DFT results

r²SCAN run on triclinic In4Ga4As3Sb5 (P1), sulfur-on-arsenic substitution (S_As) (site 2 of 2), on 1 of 6 sublattice sites (remark: doubtful) finished: ΔE_sub = -0.1 eV